[r2SCAN meta-GGA] Tl2Mn2TiS6 in C2/m: mean energy of the filled titanium 3d states measured from the Fermi level = -3.41 eV, 3p-projected electron count per S site in the occupied bands = 4.7, mean energy of the filled sulfur 3p states measured from the Fermi level = -3.29 eV
[r2SCAN meta-GGA] Hf5Sn2C3 in R-3m: mean energy of the filled carbon 2p states measured from the Fermi level = -3.82 eV
[r²SCAN+rVV10] La5SnSe4 in I4/m: mean energy of the filled tin 5p states measured from the Fermi level = -1.61 eV, 4p-projected electron count per Se site in the occupied bands = 4.5, mean energy of the filled selenium 4p states measured from the Fermi level = -4.29 eV
[r2SCAN meta-GGA] Mn2GeS4 in Fd-3m: mean energy of the filled sulfur 3p states measured from the Fermi level = -3.45 eV